Simulation summary

Mg2Y3Hf intermetallic (space group No. 123); MACE-MPA-0 (machine-learned potential); arithmetic mean of the Voigt and Reuss shear moduli: 22.98 GPa; Hill Young's modulus E_H: 59.17 GPa; elastic tensor component C11: 80.12 GPa; elastic tensor component C12: 18.26 GPa; elastic tensor component C13: 41.94 GPa; elastic tensor component C33: 53.48 GPa
Ta3Ir5 intermetallic (space group No. 38); MACE-MPA-0 (machine-learned potential); formation energy: -0.57 eV atom⁻¹
palladium zinc phosphide Pd5ZnP (space group No. 123); r2SCAN+D3(BJ)-ATM; mean atomic volume: 14.6 Å3/atom
Sb4O2S2TeSe (space group No. 8); GW (G0W0@r2SCAN); theoretical electronic band gap: 1.28 eV
TaW2MoSi8 (space group Pmmm); DFT (PBEsol); Debye temperature from elastic wave velocities: 616.1 K
cesium magnesium bromide CsMgBr3 (space group No. 194), on the lattice of CsMgI3; vdW-DF-cx; theoretical direct gap E_g,dir: 3.898 eV
ordered Hf0.25Ti0.75 (space group No. 63); r2SCAN+SOC; mean atomic volume: 18.6 Å3/atom
aluminum vanadium oxide AlVO4 (space group No. 12); DFT (PBEsol); ε(0): 10.4